Calculated properties

Calculations on an O atom (bonded to 3 In and 1 Ga; 4.00 Å from the defect) at interstitial H (charge -1; as H on metal; nearest metals Ga at 1.7 Å, Zn at 1.9 Å, Ga at 2.4 Å, Ga at 2.6 Å and Ga at 3.2 Å) in non-crystalline InGaZnO$_4$ formed by cooling at 3 kelvin per picosecond with DFT-r2SCAN (remark: not checked against measurements; a learned potential made the glass; usually not the lowest form at this charge; without the cell's charged background, about 0.2 eV higher per unit of positive charge; with the core hole its sign may differ) yield an O 1s binding energy shift in the initial-state approximation, relative to the O mean in the pristine film of 0.82 eV and an initial-state chemical shift of the O 1s XPS binding energy from the same atom's defect-free value of -0.03 eV.

Calculations on an O atom (bonded to 2 In and 2 Zn; 3.67 Å from the defect) at interstitial H (charge +1; as a hydroxyl; nearest metals Zn at 2.5 Å, In at 2.5 Å, In at 2.7 Å, In at 2.7 Å and In at 2.8 Å) in amorphous indium-zinc oxide (1:2 In:Zn) with DFT-r2SCAN (remark: not checked against measurements; a learned potential made the glass; without the cell's charged background, about 0.2 eV higher per unit of positive charge; with the core hole its sign may differ) yield an O 1s binding energy shift in the initial-state approximation, relative to the O mean in the pristine film of -0.37 eV and an initial-state chemical shift of the O 1s XPS binding energy from the same atom's defect-free value of 0.17 eV.

With DFT-r2SCAN, we obtain for an O atom (bonded to 2 In, 1 Ga and 1 Zn; 2.82 Å from the defect) at an O vacancy holding one H (charge +1; as H on metal; the missing O was bonded to 1 In, 1 Ga and 2 Zn; nearest metals Zn at 2.0 Å, Zn at 2.0 Å, In at 2.5 Å, Ga at 2.9 Å and Ga at 3.2 Å) in amorphous indium gallium zinc oxide with an atomic ratio of In:Ga:Zn = 3:1:2 (remark: not checked against measurements; a learned potential made the glass; without the cell's charged background, about 0.2 eV higher per unit of positive charge; with the core hole its sign may differ) an O 1s binding energy shift in the initial-state approximation, relative to the O mean in the pristine film of 0.18 eV and an initial-state chemical shift of the O 1s XPS binding energy from the same atom's defect-free value of -0.03 eV.

With DFT-r2SCAN, we obtain for an O atom (bonded to 3 In and 1 Zn; to 2 In and 2 Zn without the defect; 3.59 Å from the defect) at an O vacancy (charge +2; the missing O was bonded to 3 In and 1 Zn; nearest metals In at 2.1 Å, In at 2.2 Å, Zn at 2.4 Å, In at 2.8 Å and Zn at 3.5 Å) in amorphous indium gallium zinc oxide with an atomic ratio of In:Ga:Zn = 1:1:2 (remark: not checked against measurements; a learned potential made the glass; includes a lasting rearrangement of the glass; without the cell's charged background, about 0.2 eV higher per unit of positive charge; with the core hole its sign may differ) an O 1s binding energy shift in the initial-state approximation, relative to the O mean in the pristine film of -0.17 eV and an initial-state chemical shift of the O 1s XPS binding energy from the same atom's defect-free value of -0.14 eV.

Calculations on an O atom (bonded to 1 In and 3 Zn; 3.28 Å from the defect) at an O vacancy holding two H (charge 0; as two H on metals; the missing O was bonded to 1 In and 3 Zn; nearest metals Zn at 2.1 Å, Zn at 2.1 Å, Zn at 2.3 Å, In at 2.3 Å and Zn at 3.2 Å) in amorphous indium-zinc oxide (1:3 In:Zn) with DFT-r2SCAN (remark: not checked against measurements; a learned potential made the glass; with the core hole its sign may differ) yield an O 1s binding energy shift in the initial-state approximation, relative to the O mean in the pristine film of 0.22 eV and an initial-state chemical shift of the O 1s XPS binding energy from the same atom's defect-free value of 0.07 eV.

Calculations on an O atom (neighbours In at 2.15 Å (which has 5 O), In at 2.17 Å (4 O), In at 2.24 Å (5 O), In at 2.43 Å (7 O); 2.84 Å from the defect) at an O vacancy holding two H (charge 0; as two H on metals; the missing O was bonded to 3 In; nearest metals In at 2.0 Å, In at 2.2 Å, In at 2.5 Å, Zn at 2.6 Å and In at 3.6 Å) in amorphous indium gallium zinc oxide with an atomic ratio of In:Ga:Zn = 3:1:1 with DFT-r2SCAN (remark: not checked against measurements; a learned potential made the glass; with the core hole its sign may differ) yield an O 1s binding energy shift in the initial-state approximation, relative to the O mean in the pristine film of 0.36 eV and an initial-state chemical shift of the O 1s XPS binding energy from the same atom's defect-free value of 0.18 eV.

With DFT-r2SCAN, we obtain for an O atom (bonded to 1 In and 3 Zn; 2.44 Å from the defect) at interstitial H (charge -1; as a hydroxyl; nearest metals Zn at 2.4 Å, Zn at 2.4 Å, Zn at 2.6 Å, Zn at 2.8 Å and Zn at 2.9 Å) in amorphous indium-zinc oxide (1:5 In:Zn) (remark: not checked against measurements; a learned potential made the glass; it may ionize in a larger cell; metals trap two of the electrons, and in HSE06 such forms are almost never as stable as charge +1; includes a lasting rearrangement of the glass; without the cell's charged background, about 0.2 eV higher per unit of positive charge; with the core hole its sign may differ) an O 1s binding energy shift in the initial-state approximation, relative to the O mean in the pristine film of -0.10 eV and an initial-state chemical shift of the O 1s XPS binding energy from the same atom's defect-free value of 0.10 eV.

With DFT-r2SCAN, we obtain for an O atom (bonded to 1 In and 2 Ga; 3.40 Å from the defect) at an O vacancy (charge +2; the missing O was bonded to 2 In and 1 Ga; nearest metals In at 2.2 Å, In at 2.4 Å, Ga at 2.8 Å, Ga at 3.1 Å and Ga at 3.4 Å) in amorphous indium-gallium oxide (1:1 In:Ga) (remark: not checked against measurements; a learned potential made the glass; includes a lasting rearrangement of the glass; without the cell's charged background, about 0.2 eV higher per unit of positive charge; with the core hole its sign may differ) an O 1s binding energy shift in the initial-state approximation, relative to the O mean in the pristine film of 0.52 eV and an initial-state chemical shift of the O 1s XPS binding energy from the same atom's defect-free value of 0.03 eV.

Calculations on an O atom (bonded to 1 In and 2 Ga; 3.46 Å from the defect) at an O vacancy (charge +2; the missing O was bonded to 3 In and 1 Zn; nearest metals In at 2.3 Å, In at 2.4 Å, In at 2.4 Å, Zn at 2.7 Å and Ga at 3.6 Å) in amorphous indium gallium zinc oxide with an atomic ratio of In:Ga:Zn = 4:1:1 with DFT-r2SCAN (remark: not checked against measurements; a learned potential made the glass; includes a lasting rearrangement of the glass; without the cell's charged background, about 0.2 eV higher per unit of positive charge; with the core hole its sign may differ) yield an O 1s binding energy shift in the initial-state approximation, relative to the O mean in the pristine film of -0.20 eV and an initial-state chemical shift of the O 1s XPS binding energy from the same atom's defect-free value of 0.13 eV.

With DFT-r2SCAN, we obtain for an O atom (bonded to 1 In, 1 Ga and 2 Zn; 2.62 Å from the defect) at interstitial H (charge -1; as a hydroxyl; nearest metals Zn at 2.3 Å, In at 2.6 Å, Ga at 2.7 Å, In at 2.8 Å and Ga at 2.8 Å) in amorphous indium gallium zinc oxide with an atomic ratio of In:Ga:Zn = 1:1:4 (remark: not checked against measurements; a learned potential made the glass; it may ionize in a larger cell; metals trap two of the electrons, and in HSE06 such forms are almost never as stable as charge +1; without the cell's charged background, about 0.2 eV higher per unit of positive charge; with the core hole its sign may differ) an O 1s binding energy shift in the initial-state approximation, relative to the O mean in the pristine film of -0.25 eV and an initial-state chemical shift of the O 1s XPS binding energy from the same atom's defect-free value of -0.29 eV.

With DFT-r2SCAN, we obtain for an O atom (bonded to 1 In, 1 Ga and 1 Zn; 3.54 Å from the defect) at interstitial H (charge -1; as H on metal; nearest metals Zn at 1.7 Å, In at 1.8 Å, In at 2.4 Å, In at 3.1 Å and Zn at 3.6 Å) in amorphous indium gallium zinc oxide with an atomic ratio of In:Ga:Zn = 2:1:2 (remark: not checked against measurements; a learned potential made the glass; usually not the lowest form at this charge; without the cell's charged background, about 0.2 eV higher per unit of positive charge; with the core hole its sign may differ) an O 1s binding energy shift in the initial-state approximation, relative to the O mean in the pristine film of -0.41 eV and an initial-state chemical shift of the O 1s XPS binding energy from the same atom's defect-free value of 0.12 eV.

With DFT-r2SCAN, we obtain for an O atom (bonded to 3 In; 3.03 Å from the defect) at an O vacancy (charge +2; the missing O was bonded to 3 In; nearest metals In at 2.4 Å, In at 2.6 Å, In at 2.8 Å, In at 3.8 Å and In at 3.9 Å) in am-In$_2$O$_3$ (remark: not checked against measurements; a learned potential made the glass; without the cell's charged background, about 0.2 eV higher per unit of positive charge; with the core hole its sign may differ) an O 1s binding energy shift in the initial-state approximation, relative to the O mean in the pristine film of 0.26 eV and an initial-state chemical shift of the O 1s XPS binding energy from the same atom's defect-free value of 0.27 eV.

With DFT-r2SCAN, we obtain for an O atom (bonded to 2 Ga and 1 Zn; 2.48 Å from the defect) at interstitial H (charge -1; as a hydroxyl; nearest metals Ga at 2.3 Å, In at 2.4 Å, In at 2.4 Å, Zn at 2.5 Å and Ga at 2.5 Å) in amorphous indium gallium zinc oxide with an atomic ratio of In:Ga:Zn = 2:2:1 (remark: not checked against measurements; a learned potential made the glass; it may ionize in a larger cell; metals trap two of the electrons, and in HSE06 such forms are almost never as stable as charge +1; without the cell's charged background, about 0.2 eV higher per unit of positive charge; with the core hole its sign may differ) an O 1s binding energy shift in the initial-state approximation, relative to the O mean in the pristine film of -0.23 eV and an initial-state chemical shift of the O 1s XPS binding energy from the same atom's defect-free value of 0.05 eV.

Calculations on an O atom (bonded to 2 In and 2 Zn; 2.58 Å from the defect) at an O vacancy (charge +2; the missing O was bonded to 3 In and 1 Zn; nearest metals Zn at 2.1 Å, In at 2.2 Å, In at 2.8 Å, In at 2.9 Å and Ga at 3.1 Å) in amorphous indium gallium zinc oxide with an atomic ratio of In:Ga:Zn = 2:1:1 with DFT-r2SCAN (remark: not checked against measurements; a learned potential made the glass; includes a lasting rearrangement of the glass; without the cell's charged background, about 0.2 eV higher per unit of positive charge; with the core hole its sign may differ) yield an O 1s binding energy shift in the initial-state approximation, relative to the O mean in the pristine film of 0.49 eV and an initial-state chemical shift of the O 1s XPS binding energy from the same atom's defect-free value of 0.41 eV.

With DFT-r2SCAN, we obtain for an O atom (bonded to 4 Ga; to 3 Ga without the defect; 2.48 Å from the defect) at an O vacancy (charge 0; the missing O was bonded to 3 Ga; nearest metals Ga at 1.4 Å, Ga at 1.5 Å, Ga at 2.3 Å, Ga at 2.7 Å and Ga at 3.4 Å) in amorphous indium-gallium oxide (1:5 In:Ga) (remark: not checked against measurements; a learned potential made the glass; includes a lasting rearrangement of the glass; with the core hole its sign may differ) an O 1s binding energy shift in the initial-state approximation, relative to the O mean in the pristine film of 0.42 eV and an initial-state chemical shift of the O 1s XPS binding energy from the same atom's defect-free value of 0.34 eV.

Calculations on an O atom (bonded to 1 Ga and 2 Zn; to 1 Ga and 3 Zn without the defect; 3.81 Å from the defect) at an O vacancy holding two H (charge 0; as two H on metals; the missing O was bonded to 1 In, 1 Ga and 2 Zn; nearest metals Ga at 1.8 Å, Zn at 1.8 Å, Zn at 2.5 Å, In at 2.9 Å and Zn at 3.5 Å) in amorphous In-Ga-Zn oxide (In:Ga:Zn = 1:3:6) with DFT-r2SCAN (remark: not checked against measurements; a learned potential made the glass; includes a lasting rearrangement of the glass; with the core hole its sign may differ) yield an O 1s binding energy shift in the initial-state approximation, relative to the O mean in the pristine film of -0.32 eV and an initial-state chemical shift of the O 1s XPS binding energy from the same atom's defect-free value of -0.87 eV.